[PBE0-D3(BJ)] gaseous InMe2(SiH3): permanent electric dipole moment = 1.02 D, HOMO level = -6.87 eV, computed H-L gap = 5.31 eV, E_ZPVE = 247.2 kJ mol⁻¹, absolute entropy at 298 K (standard state) = 418 J/(mol K), harmonic frequency of the strongest IR band = 852 1/cm
[transition-state theory on HSE06-D3(BJ)//r2SCAN+rVV10] a-Si3N4 with 4.3 NH2/nm² and 4.3 NH/nm², (2,4-dimethylpentadienyl)(ethylcyclopentadienyl)ruthenium adsorbed, lateral cell area: 1.16 nm² (remark: not checked against measurements; one patch of a glass that a learned potential made; the slab has a lower form): Arrhenius activation energy E_a,des for desorption of the intact molecule, T = 250 °C = 0.98 eV, log10 of the molecular desorption rate constant in s⁻¹ at 150 °C = 6.4, log10 of the molecular desorption rate constant in s⁻¹ at 250 °C = 8.7, log10 of the molecular desorption rate constant in s⁻¹ at 350 °C = 10.2, log10 of the molecular desorption rate constant in s⁻¹ at 450 °C = 11.2
[LAK on r2SCAN geometries] a-InGaZnO4 model prepared by cooling at 270 K/ps, Zn atom (with a share of the trapped electrons; neighbours O at 1.96, 2.10 and 2.49 Å; nearest metal Ga at 2.60 Å; 2.11 Å from the defect) at an O vacancy holding one H (charge -1; as H on metal; the missing O was bonded to 2 In and 2 Zn; nearest metals Zn at 1.8 Å, In at 2.1 Å, Zn at 2.1 Å, In at 2.4 Å and Ga at 3.3 Å) (remark: such values missed their lab check; a learned potential made the glass; it may ionize in a larger cell; metals trap two of the electrons, and in HSE06 such forms are almost never as stable as charge +1): ⁶⁷Zn quadrupolar coupling constant C_Q = 29.3 MHz, EFG asymmetry parameter η = 0.79
[PBEsol] ZB GaAs, point defect Cl_As, charge state +2: diagonal element of the isotropic on-site force-constant matrix of Cl = 1.7 eV/Å²
[RPBE//rev-vdW-DF2] elementary step cyclo[CH2CH2CH2CH2CH]* → cyclo[CH2CH2CH2CHCH]* + H* over Si-terminated MoSi2(112) (tetragonal phase) (remark: not checked against measurements): ΔE_rxn (species adsorbed separately) = 0.35 eV
[PBEsol] polar orthorhombic (Pca21) Hf0.5Zr0.5O2 with Ge on 6.25% of the cation sites, (001) film at -2% biaxial strain, one quasi-random Hf15Zr15Ge2O64 cell, lowest unconstrained path found for polarization reversal in 32 formula units (remark: not checked against measurements): barrier height for polarization switching = 19.8 meV per formula unit
[optB88-vdW//rev-vdW-DF2] the reaction ScCp2* + H* → Sc(Cp)* + CpH* on Al/Sc-terminated Al3Sc(111) (remark: this method puts whole depositions too far uphill): ΔE_rxn (species adsorbed separately) = 0.84 eV
[HSE06-D3(BJ)//r2SCAN+rVV10] mono-F-terminated Si(111), one F per top-layer Si, etch step (*Si)2SiF2 → the surface without it + SiF2(g) (SiF2 leaving; once the site has reacted with 1 F2), lateral cell area of 1.15 nm² (remark: r2SCAN+rVV10 missed its lab check on barriers; a lower path may exist; an adsorbed atom starts beneath the surface; other bonds change too): E_a,rev (from the adsorbed products) = 0.08 eV, overall barrier including desorption (largest rise from any state to a later one) = 2.66 eV
[r2SCAN] 4H-SiC, point defect Ti_Si, most favourable atomic arrangement for each defect charge (remark: not checked against measurements): relaxation volume in charge state -1 with the Fermi level at the valence band maximum = 7.2 Å³, relaxation volume in charge state -1 with the Fermi level at the conduction band minimum = 6.8 Å³, rate of change of the formation energy with equibiaxial tensile strain in (001), charge -1, Fermi level at the top of the valence band = -198 meV/%, strain derivative of the defect formation energy for uniaxial stress along [100] (tensile strain positive), charge state -1, E_F at the VBM, minimum over defect orientations = -90 meV/%, upper limit over orientations of the formation energy vs. tensile strain slope, uniaxial stress along [100], charge -1, Fermi energy at the valence band edge = -59 meV/%
[r2SCAN] wurtzite GaN with 33.3% Zn and 16.7% Nb on the cation sublattice, 0 GPa, Ga24Zn16Nb8N48 quasirandom supercell, single configuration (remark: not checked against measurements): static dielectric constant perpendicular to c at fixed strain = 12.37, static relative permittivity ε_r along c at constant strain = 15.45
[PBEsol] P21/c-phase Hf0.5Zr0.5O2 with 6.25% of cation sites Al, 6.25% of cation sites Sc and 3.12% of O sites vacant to compensate charge, 0 GPa, Hf14Zr14Al2Sc2O62 quasirandom supercell, single configuration (remark: not checked against measurements): average high-frequency dielectric constant ε_∞ = 4.99
[RPBE ΔSCF on r2SCAN+rVV10 geometries] Ir(111), with a quarter layer of O in fcc hollows (2×2), F atom (bonded to B, and to Ir of the surface) of intact adsorbed BF3, coverage 0.98 per nm² (remark: not checked against measurements; a bond of the surface opens): BE(F 1s) + Φ(adsorbate-free surface) − BE(F 1s, F bonded to B in BF3 gas) = -4.81 eV
[HSE06] cubic Y2O3, point defect Ru_Y, at the 8a Wyckoff position with 6 O nearest neighbours, average distance 2.28 Å: d_min(Ru–O), q = -3 = 2.18 Å, distance of the Ru atom from the lattice site, charge -3 = 1.11 Å, d_min(Ru–O), q = -4 = 2.06 Å, distance of the Ru atom from the lattice site, charge -4 = 1.33 Å
[PBE0-D3(BJ)//ωB97X-D3(BJ)] gas-phase DI channel e⁻ + GeFBr → 2e⁻ + GeF⁺ + Br (remark: not checked against measurements): thermochemical reaction threshold ΔE(0 K) = 11.20 eV
[detailed balance with unit sticking on rev-vdW-DF2] HF adsorbed on Al-terminated Al3Ta(110) (remark: this method missed its lab check on binding energies): log₁₀ of the desorption rate coefficient in s⁻¹ at 200 °C = 10.8, log₁₀ of the desorption rate coefficient in s⁻¹ at 300 °C = 11.3, log₁₀ of the desorption rate coefficient in s⁻¹ at 400 °C = 11.5
[ωB97M-V/C-PCM//B3LYP-D4 with no outer waters] reaction of [HfF2(OH)2(H2O)2] with HF in water to give [HfF3(OH)(H2O)2] and H2O (remark: not checked against measurements, and ωB97M-V/SMD's mean absolute error on binding constants is 8.1 log units): log_10 K (25 °C) = 9.5